First-principles data

Compound; Symmetry; Method; Remark; ΔE_mix vs. R3̄ RaSnF₆ and R3̄ RaSnCl₆ [meV atom⁻¹]
Cl₅FRaSn; Cm; r²SCAN; doubtful: the cell and its end members may not have kept one structure; 3.507